Calculated properties

## Nb3WCo2Ge3 (Amm2)
DFT (r2SCAN) results
remark: doubtful
formation energy per atom: -0.33 eV per atom

## Fe<sub>2</sub>RuBa<sub>3</sub>Se<sub>9</sub> (P-3m1, #164)
DFT-PBEsol results
formation energy per atom: -0.78 eV per atom

## Cu2GeSeTe2 (Cmc21)
SevenNet-0 (machine-learned potential) results
formation energy per atom: -0.16 eV per atom

## HfBaSb<sub>2</sub>O<sub>8</sub> (P-3m1, #164)
DFT-PBEsol results
formation energy per atom: -2.12 eV per atom